First-principles data

Ti₂Zr in P6/mmm, (0001) biaxial strain, ε = +1.5%; PBEsol; ε_zz (z normal to the (0001) plane): -0.932 %